Q: What does r2SCAN meta-GGA give for Cd$_{2}$MgTe$_{3}$ (P3m1, #156)?
A: The calculated smallest direct gap is 1.537 eV.

Task: estimate the PET-OMat-S (machine-learned potential) result for Al$_{2}$NbZr$_{3}$C$_{2}$ (P3m1, #156) (remark: without LO-TO splitting).
Answer: highest zone-center phonon frequency 600 cm⁻¹

Q: What does PET-OMat-S (machine-learned potential) give for Be$_{4}$NaSb$_{3}$ (R$\bar{3}$m, #166)?
A: The elastic constant C44 is 9.87 GPa, the Poisson's ratio (Hill average) is 0.322, the longitudinal speed of sound in a polycrystal is 3.802 km/s, the transverse speed of sound in a polycrystal is 1.948 km/s and the elastic Debye temperature is 237.5 K.

Task: estimate the DFT (PBEsol) result for InAcSe$_{2}$ (P2$_{1}$/m, #11) (using the AcInTe$_{2}$ cell parameters).
Answer: lowest optical phonon at the zone centre (negative if imaginary) 27.56 cm⁻¹, mean electronic relative permittivity 10.21 and long-wavelength refractive index (mean over directions) 3.195

Task: estimate the GFN1-xTB (tight binding) result for AlIn$_{4}$P$_{4}$As (I$\bar{4}$m2, #119).
Answer: shear modulus (Hill average) 23.22 GPa, Young's modulus (Hill average) 62.36 GPa, elastic constant C11 103.3 GPa, elastic constant C12 40.51 GPa, elastic constant C13 55.60 GPa and elastic constant C33 84.55 GPa

Q: What does r2SCAN meta-GGA give for Sc$_{2}$S$_{2}$Te (Immm, #71) ((100) biaxial strain, ε$_{∥}$ = +4.5%, ε$_{⊥}$ = 0)?
A: The calculated band gap is 1.13 eV.

Q: What does HSE06 hybrid DFT give for Sn$_{2}$MgPb$_{2}$S$_{5}$ (R$\bar{3}$m, #166) (using the Pb$_{2}$CdSn$_{2}$S$_{5}$ cell parameters)?
A: The calculated smallest direct gap is 0.642 eV.

Task: estimate the PET-OMAD-S (machine-learned potential) result for Al$_{2}$NP (Pmn2$_{1}$, #31) (+3% biaxial strain parallel to (001)).
Answer: volume 15.1 Å³ per atom